Calculated properties

K2NaScCl6 (Fm-3m) by r2SCAN+rVV10 -> computed band gap 4.39 eV
LiCrV2O6 (C2/c) by DFT (PBE) -> density 3.81 g/cm³, energy above competing phases 67 meV/atom, cohesive energy 5.72 eV/atom, states at Fermi level 0.16 per eV per atom